Calculated properties

1. volume diffusion of fluorine in iridium: RPBE (remark: the same calculation in r2SCAN missed its lab check) F_Ir–V_Ir pair migration barrier 2.50 eV, migration barrier of interstitial F 1.27 eV